First-principles data

Co5F5NaO3 (Cm, no. 8), +1.5% uniaxial strain along [010] by SevenNet-0 (machine-learned potential) (remark: not the ground state) → cell volume per atom 12.2 Å^3/atom
BInN2 (R3m, no. 160), at 8 GPa by DFT-PBE → cell volume per atom 10.3 Å^3/atom